[r2SCAN + defect scattering theory] MoSi2 [I4/mmm], Pt-for-Si substitution (remark: not checked against measurements; only the initial slope, as a whole at.% may add far less; may not be converged with the cell's size): direction-averaged residual resistivity per atomic percent in the dilute limit = 243 μΩ cm per at.%, Δρ_0,a/c in the dilute limit = 300 μΩ cm per at.%, out-of-plane (c-axis) residual resistivity per at.%, dilute limit = 130 μΩ cm per at.%
[rev-vdW-DF2] NbSi2 [P6422], (11-21) slab, outer planes as cut: NbSi/Si/NbSi2/NbSi at depths of 0.0/0.1/0.4/0.8 Å (remark: not checked against measurements): work function Φ = 4.54 eV; vs measured: NbSi2 (P6222): work function = 4.2 eV
[PBEsol on r2SCAN+rVV10 geometries] Ba-site-substituted BaZrO3 in the perovskite structure (6 Ca per 8 f.u.), single SQS, zero stress, space group P42mc, pseudocubic axes a ≤ b ≤ c (remark: not checked against measurements): ⟨Z*_aa⟩ of Zr = 5.89 e, mean zirconium dynamical effective charge along the b axis = 5.79 e, mean Z*_cc(Zr) = 5.79 e, ⟨Z*_aa⟩ of O = -2.81 e, mean oxygen dynamical effective charge along the b axis = -2.78 e, mean Z*_cc(O) = -2.78 e
[PBEsol] Gd,Ta-codoped polar orthorhombic ZrO2 (Pca2₁) with 6.25% Gd and 6.25% Ta on the cation sites, cell relaxed to zero stress, single Zr28Gd2Ta2O64 SQS, all units switched together through Pbcm, oxygen penetrating the cation planes (remark: the same calculation in r2SCAN+rVV10 missed its lab check; real films switch at far lower fields): intrinsic coercive field for forward switching, from the steepest slope of the energy path = 14.5 MV/cm, E_c (intrinsic, max. path slope, backward) = 14.7 MV/cm
[HSE06 on r2SCAN geometries] interstitial Na in amorphous ZrSiO4, q = +1, midgap Fermi level, mean over the most stable site in each supercell (remark: not checked against measurements; a learned potential made the glass): dissolution energy with respect to a free Na atom = -3.84 eV
[vdW-DF2] atomic Cl adsorbed on bare Mo(110), coverage 0.89 per nm²: min. d(Cl–Mo), adsorbate Cl to surface Mo = 2.57 Å
[a collision-limit estimate on PBE0-D3(BJ)] gas-phase reaction ZnCl(dmp) → ZnCl + dmp, dmp: 3-dimethylaminopropyl (remark: not checked against measurements): log10 k_∞ (s⁻¹), upper bound, 200 °C = -17.1, log10 k_∞ (s⁻¹), upper bound, 300 °C = -10.7, log10 k_∞ (s⁻¹), upper bound, 400 °C = -6.2
[detailed balance with unit sticking on rev-vdW-DF2] AlHI2 adspecies on the Al termination of Al3Ti(110) (remark: this method missed its lab check on binding energies): lg(k_des/s⁻¹) at T = 200 °C = -6.5, lg(k_des/s⁻¹) at T = 300 °C = -2.4, lg(k_des/s⁻¹) at T = 400 °C = 0.5
[LAK on r2SCAN geometries] a-InGaZnO4 obtained at a quenching rate of 3 K ps⁻¹, O atom (bonded to 1 Ga and 3 Zn; to 2 Ga and 2 Zn without the defect; 2.49 Å from the defect) at an O vacancy holding one H (charge -1; as H on metal; the missing O was bonded to 2 Ga and 2 Zn; nearest metals Zn at 1.3 Å, Zn at 1.6 Å, Ga at 2.3 Å, In at 2.8 Å and Ga at 3.2 Å) (remark: such values missed their lab check; a learned potential made the glass; it may ionize in a larger cell; metals trap two of the electrons, and in HSE06 such forms are almost never as stable as charge +1): ¹⁷O quadrupolar coupling constant C_Q = 3.22 MHz
[r2SCAN+rVV10] substrate-free Hf0.5Zr0.5O2 film 6 cation layers thick, cut parallel to the (110) plane of the tetragonal P42/nmc crystal, alternating Hf/Zr planes, coverage of 2 O_ads (peroxo) per 26 Å² per side, indexed to a 3.6 × 3.6 × 5.2 Å cell (remark: not checked against measurements; it may have no barrier to the lower form; only metastable): ECoN in cation layer 1 from the surface (mean of both sides) = 6.4, ECoN in cation layer 2 from the surface (mean of both sides) = 6.8, ECoN in cation layer 3 from the surface (mean of both sides) = 6.6
[CCSD(T)//ωB97X-D3(BJ)] dissociative electron attachment to gas-phase TaO(NH2) yielding O⁻ and Ta(NH2) (remark: not checked against measurements): thermodynamic threshold energy at 0 K = 6.74 eV
[optB88-vdW//rev-vdW-DF2] CH3CH2CH* → CH3CH2C* + H* step on the Si-terminated IrSi(011) slab (axes b < a < c) (remark: not checked against measurements): surface reaction energy ΔE, each adsorbate in its own cell = 0.52 eV
[r2SCAN ΔSCF on r2SCAN+rVV10 geometries] amorphous Al2O3 surface at a coverage of 7.2 OH per nm², surface Al atom (bonded to 4 O, and to Br of the adsorbate; 1.4 Å below the adsorbate-free surface's top heavy atom) beside reacted SiBr4 (split into Br3HOSi (with OH from the slab, with no bond to the surface) and Br (on Al)), adsorbed at an areal density of 0.90/nm² (remark: its lab check passed, but had no case like this; one small patch, and a learned potential made the glass; the surface is metastable, as it has a lower form; other products may be lower): Al 2p3/2 core-level shift with respect to the substrate line = 0.53 eV, initial-state contribution to the Al 2p3/2 core-level shift relative to the substrate peak = 0.52 eV, final-state contribution to the Al 2p3/2 core-level shift relative to the substrate peak = 0.01 eV
[r2SCAN+rVV10] one Mg atom on a free-standing octahedral (1T) HfS2 monolayer missing one S atom from its upper face (remark: this method missed its lab check): E_sheet + E_free atom − E_sheet+atom at the most stable site = 1.77 eV, relative energy of the deepest site (zero: Mg atom in its bulk) = 0.04 eV, relative energy of the deepest site (zero: adatom on pristine sheet) = -0.30 eV
[ωB97M-V/SMD//B3LYP-D4 with 12 explicit outer waters plus a DLPNO-CCSD(T) correction found without them] aqueous ligand substitution [Sb(OH)6]⁻ + HF → [SbF(OH)5]⁻ + H2O (remark: not checked against measurements, and ωB97M-V/SMD's mean absolute error on binding constants is 1.8 log units): decimal logarithm of the equilibrium constant K at 25 °C = 3.7
[ωB97M-V//ωB97X-D3(BJ)] gaseous XeF4, name: xenon tetrafluoride: F 2p character of the orbital vacated on vertical ionization = 59 %, Xe 5p character of the orbital vacated on vertical ionization = 38 %, r.m.s. radius of the orbital that loses an electron on vertical ionisation = 1.8 Å
[HSE06//r2SCAN+rVV10] 4H-SiC(0001), with one H on each top Si atom, after adsorbing 8.1 H per nm², lateral cell area of 0.98 nm² (remark: a rebuilt layer, which a real surface needn't reach; on the hexagonally stacked one of this polytype's two terraces; r2SCAN+rVV10 missed its lab check on level shifts): vacuum level offset between the modified and unmodified surfaces (modified minus unmodified), referenced to the bulk-like region of the slab = -0.41 eV
[r2SCAN+rVV10//rev-vdW-DF2] reaction W(CH3)2* + H* → W(CH3)* + CH4* on the W(110) surface (remark: this method puts whole depositions too far uphill): surface reaction energy ΔE, each adsorbate in its own cell = 1.39 eV
[PBEsol on r2SCAN+rVV10 geometries] short-circuited VN(111)/wz-AlN(0001)/VN(111) heterostructure with each electrode terminated by its N plane, 8 cation monolayers, single-domain state, abrupt contacts to rs-VN strained onto the film (remark: not checked against measurements; the electrode is strained by up to 5.6%; an electrode reconstructed): internal electric field along the film normal (positive along the polarization) = 2.7 MV/cm
[PBEsol] Ta [Im-3m], under a constant hydrostatic pressure of 8 GPa, in shear on (112) along [-1-11], other stresses relaxed, stress and strain counted from the hydrostatic state (remark: past the first instability in r2SCAN): Cauchy shear stress at 17.5% shear strain = 7.75 GPa, Cauchy shear stress at 19.8% shear strain = 7.91 GPa, Cauchy shear stress at 21% shear strain = 7.90 GPa, Cauchy shear stress at 22.8% shear strain = 7.61 GPa, Cauchy shear stress at 24.5% shear strain = 6.98 GPa
[RPBE] Al at the coincidence boundary between Cu (001) and TiN (001), 0.83 nm² of interface per solute atom, surface cell ratio 13:9, relative rotation 33.7°, residual TiN strain 1.5% / 1.5% (remark: the same calculation in r2SCAN missed its lab check; an idealized interface, with no sites tried inside the TiN): effect of solute on work of separation, per solute atom, Rice-Wang (positive = cohesion-enhancing, negative = embrittling), Cu-side fracture surface carrying the solute = 0.19 eV
[HSE06] amorphous SiO2 on an amorphous InGaZnO4 substrate (structural model 2), In atom (bonded to 5 O at 2.07 to 2.23 Å; 4.9 Å into the amorphous InGaZnO4 from the interface) in a stack (remark: one small model of the interface): q_In (IAO, ground state) = 1.23 e
[ωB97X-D3(BJ)] homogeneous gas-phase protolytic reaction between TiI4 and H2O2 producing Ti(OOH)I3 and HI: ΔS_rxn at 298 K and 1 bar = 5.1 J/(mol K), vibrational zero-point term in Δ_rH = -10.4 kJ/mol
[r2SCAN ΔSCF on r2SCAN+rVV10 geometries] pristine Rh(111), Cl atom (bonded to 3 Rh of the surface) of reacted ClF3 (split into Cl (on Rh) and 3 × F (on Rh)), adsorbed at an areal density of 1.01/nm² (remark: its lab check passed, but had no case like this; other products may be lower): E_B(Cl 2p3/2) (E_F = 0, calibrated to one experimental line) = 198.58 eV